Compound & Symmetry & Method & Result \\
\hline
MgLa2N2I2 & I4/mmm & r²SCAN+rVV10 & Mg–N nearest-neighbor distance 2.09 Å; La–N nearest-neighbor distance 2.59 Å; Mg–I nearest-neighbor distance 3.32 Å \\
SnCuCoTi & F-43m & r2SCAN & Co–Sn nearest-neighbor distance 2.65 Å; Ti–Co nearest-neighbor distance 2.65 Å; Ti–Cu nearest-neighbor distance 2.65 Å \\
AgZr2Sc & P4mm & r2SCAN & Sc–Ag nearest-neighbor distance 2.95 Å; Zr–Ag nearest-neighbor distance 3.04 Å; distance between nearest zirconium atoms 3.15 Å \\
Ag2CuSnSe4 & I-4 & r²SCAN+rVV10 & Cu–Se nearest-neighbor distance 2.37 Å; Sn–Se nearest-neighbor distance 2.57 Å; Ag–Se nearest-neighbor distance 2.61 Å \\